First-principles data

| formula | system | theory | remark | result |
|---|---|---|---|---|
| m-HfO₂(010) clad between Pt(111) electrode layers | interstitial F (1.9 Å into the monoclinic HfO2(010) from the electrode's outer plane; nearest its centre are F at 0.0 Å, Hf at 2.1 Å and Hf at 2.1 Å) in a stack | PBEsol on r2SCAN geometries | atoms' shifts narrowly missed their lab check; one small model of the interface | initial-state Hf 4f core-electron binding energy shift (ΔCEBE) induced by the defect on one atom lying 2.1 Å from its centre, the lower in value of 2 classes at that radius -0.08 eV; initial-state contribution to the defect-induced Hf 4f binding-energy shift ΔE_B of an individual atom 2.1 Å from the defect center (algebraically higher of 2 distinct shifts at that distance) 0.03 eV; change in initial-state Pt 4f binding energy caused by the defect at one atom 2.2 Å from its centre 0.38 eV; initial-state O 1s core-electron binding energy shift (ΔCEBE) induced by the defect on one atom lying 2.5 Å from its centre, the lower in value of 2 classes at that radius -0.35 eV; initial-state contribution to the defect-induced O 1s binding-energy shift ΔE_B of an individual atom 2.5 Å from the defect center (algebraically higher of 2 distinct shifts at that distance) -0.16 eV; mean initial-state O 1s core-electron binding energy shift (ΔCEBE) induced by the defect on 2 atoms lying 2.7 Å from its centre -0.15 eV |
| HfO₂ on Al₂O₃ (both amorphous) | O vacancy (charge -2; 0.5 Å into the amorphous HfO2 from the interface; nearest its centre are Al at 1.7 Å, Hf at 1.8 Å and Hf at 2.3 Å) in a stack | PBEsol on HSE06 geometries | atoms' shifts narrowly missed their lab check; one small model of the interface; includes a wider rearrangement of the stack | change in initial-state Hf 4f binding energy caused by the defect at one atom 2.6 Å from its centre -0.67 eV; change in initial-state O 1s binding energy caused by the defect at one atom 2.6 Å from its centre -0.03 eV; change in initial-state O 1s binding energy caused by the defect at one atom 2.7 Å from its centre -0.07 eV; change in initial-state O 1s binding energy caused by the defect at one atom 2.8 Å from its centre 0.38 eV; change in initial-state Hf 4f binding energy caused by the defect at one atom 2.9 Å from its centre 0.00 eV; change in initial-state O 1s binding energy caused by the defect at one atom 3.0 Å from its centre 0.00 eV |
| Hf0.5Zr0.5O2/SiO2 on Si(001) | interstitial H (charge -1; 1.6 Å into the amorphous Hf0.5Zr0.5O2 from the SiO2/Hf0.5Zr0.5O2 interface nearest the channel's lower face; nearest its centre are H at 0.0 Å, Hf at 1.8 Å and O at 2.4 Å) in a stack | PBEsol on HSE06 geometries | atoms' shifts narrowly missed their lab check; one small model of the interface; includes a wider rearrangement of the stack | change in initial-state Hf 4f binding energy caused by the defect at one atom 1.8 Å from its centre -0.49 eV; initial-state O 1s core-electron binding energy shift (ΔCEBE) induced by the defect on one atom lying 2.4 Å from its centre, the lower in value of 2 classes at that radius -0.15 eV; initial-state contribution to the defect-induced O 1s binding-energy shift ΔE_B of an individual atom 2.4 Å from the defect center (algebraically higher of 2 distinct shifts at that distance) -0.01 eV; change in initial-state Si 2p binding energy caused by the defect at one atom 2.5 Å from its centre -0.09 eV; initial-state O 1s core-electron binding energy shift (ΔCEBE) induced by the defect on one atom lying 2.5 Å from its centre, the lower in value of 2 classes at that radius -0.69 eV; initial-state contribution to the defect-induced O 1s binding-energy shift ΔE_B of an individual atom 2.5 Å from the defect center (algebraically higher of 2 distinct shifts at that distance) -0.18 eV |